First-principles data

We ran HSEsol on a free-standing 2D crystal of AsInS3 and found that its electron affinity is 4.65 eV.

We ran SG4 on the (110) surface of Y2AuP2O in C2/m (11.5 Å film) and found that its electron affinity is 2.91 eV.

We ran DFT (r2SCAN) on the (11-20) face of Cl4HNa5 in R-3m (thickness t = 3.9 Å) and found that its electron affinity is 1.30 eV.

When the (1 0 0) face of BaI4 in P-1 (thickness t = 5.7 Å) is calculated with MS1, the electron affinity is 4.43 eV.

We ran DFT (r2SCAN) on the (0 0 1) face of O6Si2Zr in C2/c (thickness t = 5.1 Å) and found that its electron affinity is 3.46 eV.

We ran DFT-PBEsol on the (1 0 0) face of Ge4SiSn in I-4m2 (film thickness: 6.1 Å, termination: H) and found that its electron affinity is 3.49 eV.

We ran rMS-RPBEl on the (0 0 1) face of ordered LiTe0.5S1.5 in P21/c (thickness t = 3.8 Å) and found that its electron affinity is 3.64 eV.

When the (1 1 0) face of As3In6P2Sb in P2/m (thickness t = 3.4 Å) is calculated with DFT-PBEsol, the electron affinity is 4.51 eV.

When a (11-20) film of V3PO7 (about 8 Å thick (on the ordered crystal's own axes)) is calculated with HISS (remark: doubtful: the k-points may have missed a band edge, or a crossing of bands), the electron affinity is 2.96 eV.

When the (10-10) face of I2RbTl in R-3m (thickness t = 4.3 Å) is calculated with HLE16, the electron affinity is 3.48 eV.

When the (110) surface of Cs2SeCl6 in Fm-3m (7.3 Å film) is calculated with DFT (r2SCAN), the electron affinity is 3.87 eV.

When a (001) surface slab of CaH4Pt (ca. 10 Å thick, in the ordered crystal's own setting, outermost H sites occupied by F) is calculated with DFT-PBEsol, the electron affinity is 3.28 eV.

We ran DFT-PBEsol on the (100) surface of RbTl2F7 in Cmmm (13.8 Å film) and found that its electron affinity is 6.51 eV.

We ran AM05 on the (11-20) face of CuSe2Y in P3m1 (thickness t = 6.1 Å) and found that its electron affinity is 3.36 eV.

When the (0 1 0) face of GdO2 in C2/m (thickness t = 5.8 Å) is calculated with hybrid DFT (HSE06), the electron affinity is 1.07 eV.

We ran DFT (r2SCAN) on the (1 0 0) face of GeK2MgS4 in C2 (thickness t = 3.5 Å) and found that its electron affinity is 3.11 eV.

When the (1 1 0) face of NaCl-type lithium iodide (thickness t = 10.5 Å) is calculated with sX-LDA, the electron affinity is 2.39 eV. When LiI (Fm-3m) is measured, the electron affinity is 1.4 eV.

We ran r²SCAN+SOC on a free-standing 2D crystal of I2S2Ti in C2/m (2-layer-thick film) and found that its electron affinity is 5.05 eV.

When a free-standing 2D crystal of AgCF3O3S in R-3 (2-layer-thick film) is calculated with r²SCAN+D3(BJ), the electron affinity is 3.75 eV.

We ran rVV10 on a free-standing 2D crystal of S6Sn2Te in P-31m (2-layer-thick film) and found that its electron affinity is 5.33 eV.

We ran DFT (r2SCAN) on the (11-20) face of ordered W0.5Mo0.5AlN2 in P3m1 (thickness t = 6.0 Å) and found that its electron affinity is 3.51 eV.

When a sheet of 2H-MoSSe in P63mc (3 layers) is calculated with r²SCAN+D3(BJ) (remark: doubtful), the electron affinity is 5.80 eV.

We ran HISS+SOC on the (0 1 0) face of FHfS2Tl in P21/m (thickness t = 12.7 Å) and found that its electron affinity is 3.91 eV.

When Al_{Ge} in a sheet of germanium selenide (GeSe) (6.25% Al-doped) is calculated with HISS (remark: doubtful), the electron affinity is 3.31 eV.